Simulation summary

Crystal  Space group  Functional  Result
Al₃Mn₄Ti  P4/mmm  r2SCAN  resistivity–mean free path product along the worst axis 24.9 ×10⁻¹⁶ Ω m²; transport spin polarisation 48 %
NiTlAtO₆  P312  r²SCAN+U  Bader volume averaged over Tl sites 15.9 Å3; Bader volume averaged over Ni sites 8.4 Å3; Bader volume averaged over At sites 11.6 Å3; Bader volume averaged over O sites 13.2 Å3
Al₃Ga₂Mg₂  Cmmm  r2SCAN  reflectivity at 450 nm 84 %; reflectivity at 550 nm 85 %; reflectivity at 633 nm 83 %; reflectivity at 650 nm 84 %
Co2As2O7  Cm  r²SCAN+U  elastic stiffness C44 65.2 GPa; elastic stiffness C55 47.1 GPa; elastic stiffness C66 28.1 GPa; elastic stiffness C15 23.3 GPa; elastic stiffness C25 16.6 GPa; elastic stiffness C35 7.5 GPa
UCeH₂Br₄  P6̄m2  r²SCAN+rVV10  formation energy from the elements -1.6 eV/atom
AgNbCl6  C2/m  r²SCAN+rVV10  electron effective mass m* (in-plane) 1.5 mₑ; DOS effective mass m_d* of the conduction band 3.1 mₑ; electron effective density of states (Nc) at room temperature 1.4e+20 per cm³; energy separation between the two lowest conduction bands 0.16 eV; hole effective mass m_p* 1.7 mₑ; in-plane hole effective mass 1.4 mₑ
BaSrSb4  Pm  r²SCAN+rVV10  color coordinate L* 72; CIELAB red-green coordinate a* 0.00; b* value -5; chroma C* 5
Sc₆PtI₁₀  P1̄  r²SCAN+rVV10  calculated minimum vertical gap between the valence and conduction bands 0.90 eV; calculated band gap in the presence of spin-orbit coupling 0.79 eV
SnAu₂Sc₃  Cmmm  r2SCAN  wavelength at the reflectance minimum 550 nm; reflectivity at the dip 42 %
Cs₂GeOSeS  C2/m  HSE06  calculated minimum vertical gap between the valence and conduction bands 3.70 eV; calculated band gap in the presence of spin-orbit coupling 3.60 eV
PaK₂Br₆  P2₁/c  r²SCAN+rVV10  magnetic moment per atom 0.1 μB/atom
AlFe₆Hf₅  Immm  r2SCAN  volume 15 Å^3/atom
Na₂RbBN₂  I4/mmm  r2SCAN  VB1–VB2 splitting 0.00 eV
RhCoY₂C  P4/mmm  r2SCAN  shortest Co–C bond length 1.79 Å; shortest Y–C bond length 2.47 Å; shortest Y–Rh bond length 3.05 Å
Ba2Tb2Co4O11  P2  r²SCAN+U  B_0 153 GPa
C₂₂H₁₆N₆O₁₀Zn  P1̄  r²SCAN+rVV10  2p orbital population per N atom (occupied states) 2.9; mean energy of the filled nitrogen 2p states measured from the valence band edge -5.01 eV; 1s orbital population per H atom (occupied states) 0.6; mean energy of the filled hydrogen 1s states measured from the valence band edge -5.99 eV